| Formula | Space group | System | Functional | Remark | Calculated bandgap [eV] |
|---|---|---|---|---|---|
| BaIrAs2(001) surface | Cmcm, no. 63 | 6.8-Å-thick slab | r2SCAN meta-GGA | - | 0.00 |
| Rb2HfF6 | P-3m1 | (11-20) surface, 9.1 Å film | r2SCAN meta-GGA | - | 7.09 |
| ScNi4As2(001) surface | P4_2/mnm, no. 136 | 9.3-Å-thick slab | r2SCAN+SOC | - | 0.00 |
| HfTi3C2N2 | R3m, no. 160 | - | optB86b-vdW | - | 0.00 |
| SrRu2Ge2 | I4/mmm | - | OFR2 | - | 0.00 |
| Ru3Pt2Ag | Cm | (010) surface, 5.4 Å film | GGA-PBEsol | - | 0.00 |
| CaNiGe | P4/nmm, no. 129 | - | HISS | - | 0.00 |
| MnIrCoSi | Imm2, no. 44 | - | HSE06 hybrid DFT | - | 0.00 |
| Ba4Bi2S | I4/mmm, no. 139 | - | SOGGA | - | 0.46 |
| Cs5CuBi2(11-20) surface | R-3m, no. 166 | 16.1-Å-thick slab | HISS+SOC | - | 0.24 |
| Li2IrI6 | P-31m, no. 162 | - | HSE06+D3(BJ) | doubtful: a missing or small moment may come from starting with too little spin, or none | 0.00 |
| cadmium monoxide | - | (10-10)-oriented film, ~13 Å thick | HSE06 hybrid DFT | - | 1.29 |